- Zr6FeP2 [P-62m]: r²SCAN log moment slope with log volume 3.35, hydrostatic bulk modulus 123 GPa
- Ni₂FeTi [P4/mmm]: r²SCAN log moment slope with log volume 1.16, hydrostatic bulk modulus 186 GPa
- In₂Ni₉Ce [P4/mbm]: r²SCAN log moment slope with log volume 2.20, hydrostatic bulk modulus 156 GPa
- Sr2MgRuO6 [C2/m]: r²SCAN log moment slope with log volume 0.07, hydrostatic bulk modulus 143 GPa